First-principles data

Calculations on Si substituting for Ga in V6CrGa (Pm-3) (1 in 4) with r2SCAN yield a density of states within about 0.4 eV of the Fermi level of 0.994 states/eV per atom.
With HSE06, we obtain for the point defect Va_Te[0] (site 1 of 4) in Th7Te12 (P-6) (38 atoms/cell) a density of states within about 0.4 eV of the Fermi level of 0.265 states/eV per atom.
Calculations on La2Pt3AgSi4 (P-4m2) with vdW-DF3-opt2 yield a density of states within about 0.4 eV of the Fermi level of 0.436 states/eV per atom.
Calculations on the (110) facet of AgInHfS3 (Cmcm) (d_slab = 7.0 Å) with BLYP yield an ionization potential of 4.8 eV.
With LMBJ, we obtain for the point defect N_S in Na2CdSTe (P3m1) (doped with 25% nitrogen) a net spin moment of the cell of 1 μB and a largest spin moment on one atom of 0.589 μB.
With BEEF-vdW, we obtain for the (11-20) facet of CoNi (P-6m2) (d_slab = 6.1 Å) a surface energy of 2.4 J/m2.
Calculations on In2GaP2As (Cm) with r2SCAN+D3(BJ)-ATM yield a volume of 24 Å³/atom.
With r2SCAN+SOC, we obtain for Pb substituting for Ga in ZrNi4Ga (F-43m) (1 in 4) a substitution energy of 1.4 eV.
Calculations on the point defect Va_Si[0] (site 6 of 6) in Sn3GeSi6 (Cm) (30-atom supercell, elemental reference states) with r2SCAN yield a formation energy of 1.9 eV.
Calculations on the (010) facet of NaAuSe2 (P21/c) (d_slab = 16.7 Å) with PBEsol yield an electron affinity of 4.5 eV.
With WC, we obtain for the (0001) facet of C40 titanium disilicide (P6222) (d_slab = 8.7 Å) a density of states within about 0.2 eV of the Fermi level of 0.503 states/eV per atom.
Calculations on CdHgO2 (Pmmn) with mBEEF (remark: doubtful: it includes the strain energy of another functional's geometry) yield a formation energy of -0.6 eV/atom.
With r2SCAN+rVV10, we obtain for the point defect Si_P (site 4 of 4) in InAl2BP4 (Pm) (substitution level 1/16) a substitution energy of 1.2 eV.
With HSE06, we obtain for the point defect Y_Ga[0] (site 3 of 3) in Y4Ga3Al (Pmm2) (32-atom supercell, elemental reference states) (remark: doubtful: it includes the strain energy of another functional's geometry) a formation energy of 3.1 eV.
With r2SCAN-L, we obtain for the point defect Cd_Mg[0] in MgCdZn2O4 (P2/m) (32-atom supercell, elemental reference states) (remark: doubtful: it includes the strain energy of another functional's geometry) a formation energy of 3.3 eV.
With LDA, we obtain for the (101) facet of Hf4FeSi (P4/mcc) (d_slab = 4.1 Å) a work function of 3.5 eV.
Calculations on Sc2Cu2Hf2AsS7 (P1) (close pair) with r2SCAN yield a shortest distance between the two As atoms of 2.563 Å.
Calculations on VHfTaO6 (P42nm) with PBEsol yield a bulk modulus of 225 GPa.
Calculations on the point defect Va_Si[0] in Nb4ZnSi (P4/mcc) (24 atoms/cell) with r2SCAN yield a mean outward shift of the defect site's first shell of neighbours of -0.076 Å and a largest shift of a host atom of 0.105 Å.
Calculations on the point defect In_Sn in CaCuSn (Pnma) (substitution level 1/8) with MACE-MPA-0 (machine-learned potential) yield a substitution energy of 0.5 eV.
Calculations on the point defect Nb_W in WVO4 (P-421m) (doped with 25% niobium) with r2SCAN (remark: doubtful: the cells may be in different spin or electronic states, so their differences needn't come from the stated change) yield a net spin moment of the cell of 11 μB.
With LDA, we obtain for LaCu2Au (Cmcm) a density of states within about 0.4 eV of the Fermi level of 0.546 states/eV per atom.
With SCAN+rVV10, we obtain for the (100) facet of Y2GaSi2 (Immm) (d_slab = 4.0 Å) a work function of 3.4 eV.
With r2SCAN, we obtain for the (100) facet of CsRbCaCl4 (I4mm) (d_slab = 8.0 Å) a calculated smallest direct gap of 5.338 eV.
Calculations on In substituting for Ag in SrMg9Ag2 (P6/mmm) (1 in 12) with r2SCAN yield a lattice constant a of 9.684 Å, a lattice constant c of 3.504 Å, a mean distance from the doped site to its 9 nearest neighbours of 2.977 Å and a change in volume per atom of 0.303 %.
Calculations on the point defect Va_I[0] in Cs3Au2I (P4/mmm) (24 atoms/cell) with PBEsol (remark: doubtful) yield a net spin moment of the cell of 0.306 μB and a largest spin moment on one atom of 0.003 μB.
Calculations on the point defect Va_Sb[0] (site 2 of 6) in In5AlSb6 (P3m1) (36-atom supercell, elemental reference states) with HSE06 (remark: doubtful: it includes the strain energy of another functional's geometry) yield a formation energy of 3.1 eV.
Calculations on Au substituting for Pt in BaSrPt (F-43m) (1 in 8) with PBEsol yield a calculated gap between filled and empty levels of 0.000 eV.
Calculations on Ag substituting for Au in MgYAuCu (F-43m) (1 in 8) with SevenNet-l3i5 (machine-learned potential) yield a substitution energy of 1.1 eV.
Calculations on a neutral Zr vacancy in ZrTi2N3 (I4/mmm) (30-atom cell, from the pure elements) with PBEsol yield a formation energy of 3.7 eV.
Calculations on Al3InSbTe3 (Immm) with PBEsol yield a volume of 25 Å³/atom.
Calculations on a 2D form of CdAt2 (P-3m1) (1 ML) with PBEsol yield an ionization potential of 5.8 eV.